HSE06 on r2SCAN geometries run on amorphous InGaZnO4 of low density (4.75 g/cm³), O atom (bonded to 2 In and 2 Zn; 3.17 Å from the defect) at an O vacancy (charge +2; the missing O was bonded to 2 In, 1 Ga and 1 Zn; nearest metals Ga at 2.1 Å, In at 2.2 Å, In at 2.7 Å, Zn at 2.9 Å and Ga at 3.1 Å) (remark: such values missed their lab check; a learned potential made the glass; includes a lasting rearrangement of the glass) finished: ¹⁷O quadrupole coupling constant (C_Q) = -2.28 MHz